DFT results

formula; case; method; remark; ²⁹Si principal hyperfine coupling constant (smallest in magnitude) [MHz]; ²⁹Si A-tensor principal component of second-largest magnitude [MHz]; ²⁹Si A-tensor eigenvalue of greatest magnitude [MHz]
Si; Al(Si)–V(Si) complex, charge -1, spin 1, about D3d symmetry, nucleus: Si with 4 Si at 2.36 to 2.39 Å, 4.0 Å from the atom with the most spin, mean of 6 alike; HSE06 hybrid DFT; "the ground state is unsure; the isotropic part lacks core polarization"; -2.45; -2.51; -5.16